Computed values

With DFT-PBE, we obtain for Sr2RuNbO6 in I4/m (-4.5% biaxial strain in the (001) plane) a (001) out-of-plane strain of 3.888 %.
With DFT-PBEsol, we obtain for the cobalt nickel silicide CoNiSi4 in P4/mmm, #123 (-1% biaxial strain in the (001) plane) a (001) out-of-plane strain of 1.137 %.